r2SCAN ΔSCF gives an O atom (neighbours Ga at 1.88 Å (which has 4 O), In at 2.14 Å (5 O), In at 2.19 Å (6 O), In at 2.28 Å (5 O); 2.76 Å from the defect) at interstitial H (charge -1; as H on metal; nearest metals In at 1.8 Å, In at 2.1 Å, In at 2.9 Å, In at 2.9 Å and In at 3.2 Å) in In-Ga-Zn oxide (amorphous, 10:1:1 metal atomic ratio) (remark: not checked against measurements; a learned potential made the glass; usually not the lowest form at this charge; without the cell's charged background, about 0.2 eV higher per unit of positive charge) an O 1s core-level shift (CLS) from the mean O binding energy in the pristine film of 0.77 eV. r2SCAN ΔSCF predicts that an O atom (of a hydroxyl; neighbours Zn at 2.01 Å (which has 4 O), Zn at 2.06 Å (5 O), In at 2.45 Å (6 O); H at 0.975 Å; 0.98 Å from the defect) at interstitial H (charge -1; as a hydroxyl; nearest metals Ga at 2.4 Å, Zn at 2.5 Å, Zn at 2.5 Å, In at 2.6 Å and In at 3.1 Å) in amorphous InGaZnO4 of low density (5.24 g/cm³) (remark: a learned potential made the glass; metals trap two of the electrons, and in HSE06 such forms are almost never as stable as charge +1; includes a lasting rearrangement of the glass; without the cell's charged background, about 0.2 eV higher per unit of positive charge) has an O 1s core-level shift (CLS) from the mean O binding energy in the pristine film of 0.57 eV. HSE06 ΔSCF on r2SCAN+rVV10 geometries gives an O atom (in C5H8O2; bonded to H and C; accepting an H bond from N, donating an H bond to O) of reacted acetylacetone (enol) (inserted into a surface Si-Si bond) on Si(100)-(2×1) with every dimer capped by one NH2 and one H, the NH2 groups aligned on one side of the row (0.85 nm⁻² coverage) (remark: not checked against measurements; other products may be lower) a core-level O 1s binding-energy shift (relative to O bonded to H and C in gaseous Hacac) of -1.50 eV. r2SCAN ΔSCF gives an O atom (neighbours Zn at 1.85 Å (which has 3 O), Zn at 1.97 Å (5 O), In at 2.08 Å (4 O); 2.81 Å from the defect) at an O vacancy holding one H (charge +1; as H on metal; the missing O was bonded to 1 In, 1 Ga and 2 Zn; nearest metals Ga at 1.9 Å, Zn at 2.0 Å, Zn at 2.4 Å, In at 2.8 Å and Zn at 3.6 Å) in amorphous In-Ga-Zn oxide (In:Ga:Zn = 1:3:6) (remark: not checked against measurements; a learned potential made the glass; without the cell's charged background, about 0.2 eV higher per unit of positive charge) an O 1s core-level shift (CLS) from the mean O binding energy in the pristine film of -0.41 eV. r2SCAN ΔSCF gives the O atom (of those within 4 Å) whose 1s level changes most at an O vacancy holding two H (charge 0) in In-Ga-Zn oxide (amorphous, 1:3:2 metal atomic ratio) (remark: not checked against measurements; a learned potential made the glass; some sites aren't minima in HSE06; some sites include a lasting rearrangement of the glass) an O 1s BE shift vs. the defect-free film's O mean (average of 6 sites) of -0.17 eV, an O 1s core-level binding energy shift relative to the O average in the defect-free film (minimum over 6 sites) of -0.43 eV, an O 1s core-level binding energy shift relative to the O average in the defect-free film (maximum over 6 sites) of 0.41 eV and a 1-standard-deviation spread of the O 1s XPS chemical shift over 6 sites of 0.30 eV. PBEsol ΔSCF on r2SCAN geometries gives a missing zirconium atom (V_Zr) in zircon (ZrSiO4) (charge -2, atom: O with 1 O at 1.49 Å and 1 Si at 1.70 Å, 1.9 Å from the defect) (remark: such values missed their lab check; less sure, as charge may have moved towards the hole) an O 1s binding energy shift with respect to the pristine bulk of 1.29 eV. HSE06 ΔSCF on r2SCAN geometries predicts that an O atom (of a hydroxyl; neighbours In at 2.24 Å (which has 5 O), In at 2.31 Å (5 O), In at 2.52 Å (6 O); H at 0.971 Å; 0.97 Å from the defect) at interstitial H (charge -1; as a hydroxyl; nearest metals In at 2.7 Å, In at 2.7 Å, In at 2.9 Å, In at 3.1 Å and Zn at 3.1 Å) in amorphous In-Zn oxide (In:Zn = 1:1) (remark: a learned potential made the glass; it may ionize in a larger cell; metals trap two of the electrons, and in HSE06 such forms are almost never as stable as charge +1; includes a lasting rearrangement of the glass; without the cell's charged background, about 0.2 eV higher per unit of positive charge) has an O 1s core-level shift (CLS) from the mean O binding energy in the pristine film of 1.38 eV. r2SCAN ΔSCF predicts that a substitutional oxygen impurity (O_Ge) in germanium (at the measured lattice, charge 0, atom: O with 2 Ge at 1.85 Å, part of the defect) (remark: such values missed their lab check; one k-point can split like atoms by about 0.3 eV) has an O 1s XPS chemical shift vs. interstitial O (q = 0) of 0.08 eV, an initial-state O 1s binding-energy shift with respect to the O interstitial with charge 0 of 0.40 eV and a final-state relaxation contribution to the O 1s BE shift (reference: O interstitial at charge 0) of -0.32 eV.